Computed values

Formula, Symmetry, Case, Functional, Remark, Result
W2SO5, "P4mm, No. 99", +3.6% shear strain between [001] and [110], PBEsol, doubtful: it relaxed to a cell whose proportions differ from the given one's by over 8%, E_strain 0.572 meV per atom; shear stress σ_s 0.289 GPa
V2MoS8, Cmm2, -, r2SCAN+D3(BJ), -, cell length a 4.371 Å; b 22.29 Å; c 5.812 Å; ρ 2.664 g/cm^3; average nearest-neighbour interatomic distance 2.145 Å; minimum first-shell distance around S 2.006 Å
Lu6NiIn2, P-62m, -, r²SCAN, -, mean density of states in a window of roughly ±0.2 eV centred on E_F 1.074 states/eV per atom
Na2CdGeO4, "I-4, No. 82", -, MACE-MPA-0 (machine-learned potential), -, elastic stiffness c44 38.58 GPa; ν_H 0.344; polycrystalline longitudinal sound velocity 4.777 km s⁻¹; isotropic aggregate V_S 2.327 km s⁻¹; Debye temperature derived from elastic moduli 314.3 K